Compound & Case & Functional & d(Si–Ge) at the TS (bond formed) [Å] & d(H–Ge) at the TS (bond formed) [Å] & TS bond length of the Si–H bond that is cleaved [Å] & Lower bound on ν‡ (imaginary mode, absolute value) [cm⁻¹] \\
\hline
adsorbate-free Ge(001)-(2×1) & reaction SiH3CH3(g) → SiH2CH3* + H* (dissociative adsorption) at neighbouring atoms of two dimers in one row (bare Ge and bare Ge), 2.56 nm² surface cell & r²SCAN+rVV10 & 2.80 & 1.79 & 1.74 & 314 \\